the sublimation 1/2 Zr2(hmds)2(NMe2)4Cl2(s) → ZrC10ClH30N3Si2(g), molecular crystal, space group C2/c, 2 formula units per primitive cell; PBE0-D4//rev-vdW-DF2 (remark: the same calculation in rev-vdW-DF2 missed its lab check on differences between like compounds); E_sub (no ZPE or thermal corrections): 97.6 kJ/mol; estimated sublimation enthalpy ΔH_sub at 298 K (static ΔE_sub − 2RT): 92.6 kJ/mol
solid Nd(C5H4SiMe3)3 (C5H4SiMe3 has SMILES C[Si](C)(C)c1cc[cH-]c1), crystalline molecular solid, Pbca phase, Z = 8 per primitive cell; r2SCAN+rVV10//rev-vdW-DF2 (remark: the same calculation in rev-vdW-DF2 missed its lab check on differences between like compounds); E_sub (no ZPE or thermal corrections): 149.5 kJ/mol; estimated sublimation enthalpy ΔH_sub at 298 K (static ΔE_sub − 2RT): 144.6 kJ/mol
solid Y(C13H28N3)(C5H5)2 (C13H28N3 has SMILES CC(C)N=C([N-]C(C)C)N(C(C)C)C(C)C), crystal of discrete molecules packed in P21/c, 4 f.u. in the primitive cell; rev-vdW-DF2 (remark: this method missed its lab check on differences between like compounds; this functional's sublimation energies depend on the pseudopotentials); E_sub (no ZPE or thermal corrections): 143.1 kJ/mol; estimated sublimation enthalpy ΔH_sub at 298 K (static ΔE_sub − 2RT): 138.2 kJ/mol; crystal dissociation energy into unrelaxed monomers: 148.5 kJ/mol; energy of the gas-phase optimised molecule relative to the isolated molecule in its crystal conformation: -5.4 kJ/mol
solid Mg(C5Me5)(C2H12B2N)(thf) (C2H12B2N has SMILES [BH3-][N+]([BH3-])(C)C), crystal of discrete molecules packed in P21/c, 4 f.u. in the primitive cell; r2SCAN+rVV10//rev-vdW-DF2 (remark: the same calculation in rev-vdW-DF2 missed its lab check on differences between like compounds); E_sub (no ZPE or thermal corrections): 138.7 kJ/mol; ΔH_subl at T = 298 K: 134.0 kJ/mol
Ru(C3H9O3P)4H2 (solid, SMILES for C3H9O3P: COP(OC)OC), crystal of discrete molecules packed in P-1, 6 f.u. in the primitive cell; r2SCAN-D4//rev-vdW-DF2 (remark: the same calculation in rev-vdW-DF2 missed its lab check on differences between like compounds); E_sub (no ZPE or thermal corrections): 141.1 kJ/mol; estimated sublimation enthalpy ΔH_sub at 298 K (static ΔE_sub − 2RT): 136.2 kJ/mol; DFT-D4 dispersion term in the electronic sublimation energy: 95.8 kJ/mol
solid Zn(C12H28NP2Te2)2 (C12H28NP2Te2 has SMILES CC(C)P(=[Te])(N=P([Te-])(C(C)C)C(C)C)C(C)C), crystal of discrete molecules packed in P21/c, 4 f.u. in the primitive cell; r2SCAN-D4//rev-vdW-DF2 (remark: the same calculation in rev-vdW-DF2 missed its lab check on differences between like compounds); E_sub (no ZPE or thermal corrections): 197.5 kJ/mol; estimated sublimation enthalpy ΔH_sub at 298 K (static ΔE_sub − 2RT): 192.6 kJ/mol; DFT-D4 dispersion term in the electronic sublimation energy: 138.1 kJ/mol
solid Ru(C9H5F3N3)2(CO)2 (C9H5F3N3 has SMILES FC(F)(F)c1cc(-c2ccccn2)[n-]n1), crystalline molecular solid, Pbca phase, Z = 8 per primitive cell; PBE0-D4//rev-vdW-DF2 (remark: the same calculation in rev-vdW-DF2 missed its lab check on differences between like compounds); E_sub (no ZPE or thermal corrections): 162.2 kJ/mol; estimated sublimation enthalpy ΔH_sub at 298 K (static ΔE_sub − 2RT): 157.3 kJ/mol; DFT-D4 dispersion term in the electronic sublimation energy: 162.3 kJ/mol
solid Co(C17H23)2 (C17H23 has SMILES CC(C)(C)c1c[c-](C(C)(C)C)c2ccccc12), molecular crystal, space group P21/c, 4 formula units per primitive cell; rev-vdW-DF2 (remark: this method missed its lab check on differences between like compounds; this functional's sublimation energies depend on the pseudopotentials); E_sub (no ZPE or thermal corrections): 155.5 kJ/mol; estimated sublimation enthalpy ΔH_sub at 298 K (static ΔE_sub − 2RT): 150.6 kJ/mol; crystal dissociation energy into unrelaxed monomers: 161.3 kJ/mol; energy of the gas-phase optimised molecule relative to the isolated molecule in its crystal conformation: -5.8 kJ/mol
solid Pb(C11H21Si2)2 (C11H21Si2 has SMILES C[Si](C)(C)c1cc[c-]([Si](C)(C)C)c1), crystal of discrete molecules packed in P21/c, 4 f.u. in the primitive cell; r2SCAN-D4//rev-vdW-DF2 (remark: the same calculation in rev-vdW-DF2 missed its lab check on differences between like compounds); E_sub (no ZPE or thermal corrections): 132.7 kJ/mol; estimated sublimation enthalpy ΔH_sub at 298 K (static ΔE_sub − 2RT): 127.7 kJ/mol; DFT-D4 dispersion term in the electronic sublimation energy: 95.0 kJ/mol
sublimation 1/2 Al2(CH2SiMe3)4(OSiMe3)2(s) → AlC11H31OSi3(g) (CH2SiMe3 has SMILES C[Si](C)(C)[CH2-]), hypothetical molecular crystal built by substitution into the In analogue's structure, P-1, 2 f.u. per primitive cell; r2SCAN+rVV10//rev-vdW-DF2 (remark: the same calculation in rev-vdW-DF2 missed its lab check on differences between like compounds); E_sub (no ZPE or thermal corrections): 188.8 kJ/mol; estimated sublimation enthalpy ΔH_sub at 298 K (static ΔE_sub − 2RT): 183.8 kJ/mol
solid Fe(C17H29)(C7H19Si2) (C17H29 has SMILES CC(C)(C)c1cc(C(C)(C)C)[c-](C(C)(C)C)c1, C7H19Si2 has SMILES C[Si](C)(C)[CH-][Si](C)(C)C), crystal of discrete molecules packed in P21/c, 4 f.u. in the primitive cell; r2SCAN-D4//rev-vdW-DF2 (remark: the same calculation in rev-vdW-DF2 missed its lab check on differences between like compounds); E_sub (no ZPE or thermal corrections): 122.1 kJ/mol; estimated sublimation enthalpy ΔH_sub at 298 K (static ΔE_sub − 2RT): 117.2 kJ/mol; DFT-D4 dispersion term in the electronic sublimation energy: 90.5 kJ/mol
sublimation 1/2 Li2(C11H25N2Si)2(s) → LiC11H25N2Si(g) (C11H25N2Si has SMILES CC(C)[N-][Si](C)(C)CN1CCCCC1), crystal of discrete molecules packed in C2/c, 2 f.u. in the primitive cell; PBE0-D4//rev-vdW-DF2 (remark: the same calculation in rev-vdW-DF2 missed its lab check on differences between like compounds); E_sub (no ZPE or thermal corrections): 157.0 kJ/mol; estimated sublimation enthalpy ΔH_sub at 298 K (static ΔE_sub − 2RT): 152.1 kJ/mol
solid Cd(tmeda)(C8H4F3O2S)2 (C8H4F3O2S has SMILES O=C(C=C([O-])C(F)(F)F)c1cccs1), crystal of discrete molecules packed in P21/c, 4 f.u. in the primitive cell; rev-vdW-DF2 (remark: this method missed its lab check on differences between like compounds; this functional's sublimation energies depend on the pseudopotentials); E_sub (no ZPE or thermal corrections): 188.3 kJ/mol; estimated sublimation enthalpy ΔH_sub at 298 K (static ΔE_sub − 2RT): 183.3 kJ/mol; crystal dissociation energy into unrelaxed monomers: 203.0 kJ/mol; energy of the gas-phase optimised molecule relative to the isolated molecule in its crystal conformation: -14.7 kJ/mol
sublimation 1/2 Nb2(OiPr)8(OMe)2(s) → NbC13H31O5(g), hypothetical P-1 molecular crystal with the packing of its Ta counterpart, primitive cell with Z = 1; r2SCAN+rVV10//rev-vdW-DF2 (remark: the same calculation in rev-vdW-DF2 missed its lab check on differences between like compounds); E_sub (no ZPE or thermal corrections): 151.0 kJ/mol; ΔH_subl at T = 298 K: 147.1 kJ/mol
solid Mg(C14H29OSi2)2 (C14H29OSi2 has SMILES C[Si](C)(C)[CH-]C=C(CC1CCCO1)[Si](C)(C)C), molecular crystal, space group Pccn, 4 formula units per primitive cell; r2SCAN-D4//rev-vdW-DF2 (remark: the same calculation in rev-vdW-DF2 missed its lab check on differences between like compounds); E_sub (no ZPE or thermal corrections): 153.8 kJ/mol; estimated sublimation enthalpy ΔH_sub at 298 K (static ΔE_sub − 2RT): 148.8 kJ/mol; DFT-D4 dispersion term in the electronic sublimation energy: 106.0 kJ/mol
sublimation Ga2(C7H16NO)2(tBu)4(s) → Ga2(C7H16NO)2(tBu)4(g) (C7H16NO has SMILES CC(C)(C)NCCC[O-]), molecular crystal, SG C2/c, 4 f.u./primitive cell, disordered structure treated as ordered; rev-vdW-DF2 (remark: this method missed its lab check on differences between like compounds; this functional's sublimation energies depend on the pseudopotentials); E_sub (no ZPE or thermal corrections): 182.3 kJ/mol; estimated sublimation enthalpy ΔH_sub at 298 K (static ΔE_sub − 2RT): 177.3 kJ/mol; crystal dissociation energy into unrelaxed monomers: 201.1 kJ/mol; energy of the gas-phase optimised molecule relative to the isolated molecule in its crystal conformation: -18.8 kJ/mol